Computed values

r²SCAN+rVV10 predicts that P21/c NdSe2(100) on Fm-3m PbS(100) has a work of separation per unit area of 0.868 J m⁻², a minimum interfacial distance of 2.82 angstrom and a potential step due to the interface dipole of 1.19 eV.
r²SCAN+rVV10 gives platinum (111) deposited on magnesium iodide (0001) (remark: this method failed a lab check: work of separation) a work of separation per unit area of 0.518 J m⁻².
r²SCAN+rVV10 predicts that P-421m BaS3(001) on P21 HfZrO4(001) [ferroelectric hafnia (100)] has a work of separation per unit area of 0.769 J m⁻², a minimum interfacial distance of 2.59 angstrom and a potential step due to the interface dipole of -0.574 eV.
r²SCAN+rVV10 predicts that calcium oxide (100) deposited on boron arsenide (100) has a work of separation per unit area of 1.59 J m⁻², a minimum interfacial distance of 1.48 angstrom and a potential step due to the interface dipole of -3.34 eV.